Calculated properties

CaRh2Si2 in I4/mmm was studied in r²SCAN, where its solar absorptance of a flat surface equals 44 %, its quasi-static Q_LSPR (−ε1/ε2) at 633 nm equals 0.06, its power reflection coefficient at 633 nm equals 52 %, its luminous transmittance in daylight (10 nm film) equals 32 %, its reflectance contrast between polarisations at 633 nm equals 5 points and its ratio of the second-largest to the largest principal plasma energy equals 0.77.
Within r²SCAN, NbCu₂NaS₄ in P-42m is found to have a calculated electronic band gap of 1.90 eV.
Within GGA-PBE, AlTc₂Si₂ in I4/mmm is found to have an atomic volume of 13.4 Å3/atom.
Within vdW-DF-cx, PtPdTe₃ in R-3m is found to have an atomic volume of 23.5 Å3/atom.